[r²SCAN+rVV10] F2 adsorbed on fluorinated rutile TiO2(110), with 5.2 terminal F and 5.2 bridging F per nm², coverage 0.87 per nm², intact (remark: the surface is metastable, as it has a lower form; at best metastable, as a reacted form is lower in r2SCAN+rVV10): minimum nonbonded F(ads)···Ti(surf) distance = 3.65 Å, largest F-F bond length change, adsorbed minus free molecule = 0.003 Å